{"formula": "C₆H₆AgClN₄O₄", "sg": "P1̄", "case": "holes", "xc": "r2SCAN + SOC", "Seebeck coefficient at 600 K (doping 1e+18 per cm³) [μV/K]": 760, "Seebeck coefficient at 600 K (doping 1e+19 per cm³) [μV/K]": 562, "Seebeck coefficient at 600 K (doping 1e+20 per cm³) [μV/K]": 363, "Seebeck coefficient at 600 K (doping 1e+21 per cm³) [μV/K]": 162}
{"formula": "LaY₃Sc₄O₁₂", "sg": "Pm", "case": "holes", "xc": "HSE06 + SOC", "Seebeck coefficient at 600 K (doping 1e+18 per cm³) [μV/K]": 730, "Seebeck coefficient at 600 K (doping 1e+19 per cm³) [μV/K]": 532, "Seebeck coefficient at 600 K (doping 1e+20 per cm³) [μV/K]": 338, "Seebeck coefficient at 600 K (doping 1e+21 per cm³) [μV/K]": 168}
{"formula": "BaGaNbO₅", "sg": "C2/c", "case": "holes", "xc": "r2SCAN + SOC", "Seebeck coefficient at 600 K (doping 1e+18 per cm³) [μV/K]": 784, "Seebeck coefficient at 600 K (doping 1e+19 per cm³) [μV/K]": 586, "Seebeck coefficient at 600 K (doping 1e+20 per cm³) [μV/K]": 388, "Seebeck coefficient at 600 K (doping 1e+21 per cm³) [μV/K]": 194}
{"formula": "Bi₂Te₃", "sg": "R3m", "case": "holes", "xc": "r2SCAN + SOC", "remark": "The undoped crystal's own electrons and holes change the coefficient by 10 μV/K or more up to 10¹⁸ per cm³ at 300 K, up to 10²⁰ at 600 K and up to 10²⁰ at 900 K, and the second set's often at heavier doping and lower temperature too. Those values, of which some even have their sign reversed, hang on the gap, and on giving electrons and holes the same relaxation time. r2SCAN usually makes a gap too narrow. HSE06 gives these bands a gap of 0.25 eV", "Seebeck coefficient at 600 K (doping 1e+18 per cm³) [μV/K]": -66, "Seebeck coefficient at 600 K (doping 1e+19 per cm³) [μV/K]": 75, "Seebeck coefficient at 600 K (doping 1e+20 per cm³) [μV/K]": 256, "Seebeck coefficient at 600 K (doping 1e+21 per cm³) [μV/K]": 127}
{"formula": "α-SnS", "sg": "Pnma", "case": "electron carriers", "xc": "HSE06 + SOC", "Seebeck coefficient at 600 K (doping 1e+18 per cm³) [μV/K]": -433, "Seebeck coefficient at 600 K (doping 1e+19 per cm³) [μV/K]": -242, "Seebeck coefficient at 600 K (doping 1e+20 per cm³) [μV/K]": -89}
{"formula": "In₇AlP₈", "sg": "F4̄3m", "case": "holes", "xc": "r2SCAN + SOC", "Seebeck coefficient at 600 K (doping 1e+18 per cm³) [μV/K]": 643, "Seebeck coefficient at 600 K (doping 1e+19 per cm³) [μV/K]": 446, "Seebeck coefficient at 600 K (doping 1e+20 per cm³) [μV/K]": 254, "Seebeck coefficient at 600 K (doping 1e+21 per cm³) [μV/K]": 93}
{"formula": "CaMg₃O₄", "sg": "Cmmm", "case": "holes", "xc": "r2SCAN + SOC", "Seebeck coefficient at 600 K (doping 1e+18 per cm³) [μV/K]": 736, "Seebeck coefficient at 600 K (doping 1e+19 per cm³) [μV/K]": 539, "Seebeck coefficient at 600 K (doping 1e+20 per cm³) [μV/K]": 346, "Seebeck coefficient at 600 K (doping 1e+21 per cm³) [μV/K]": 184}
{"formula": "α-CaAlF₅", "sg": "C2/c", "case": "holes", "xc": "HSE06 + SOC", "remark": "The holes are so heavy that they may hop rather than move in bands, which the calculation assumes", "Seebeck coefficient at 600 K (doping 1e+18 per cm³) [μV/K]": 844, "Seebeck coefficient at 600 K (doping 1e+19 per cm³) [μV/K]": 646, "Seebeck coefficient at 600 K (doping 1e+20 per cm³) [μV/K]": 448, "Seebeck coefficient at 600 K (doping 1e+21 per cm³) [μV/K]": 252}